First-principles data

When corundum-type In2O3 (R-3c) (-1.5% uniaxial strain along [1-100]) is calculated with r²SCAN, the electron effective mass is 0.19 m_e. In experiments on unstrained In2O3 (Ia-3), the electron mass is 0.3 m_e (density-of-states).

When rock-salt RbF (Fm-3m) (-1% uniaxial strain along [001]) is calculated with WC, the electron effective mass is 0.47 m_e.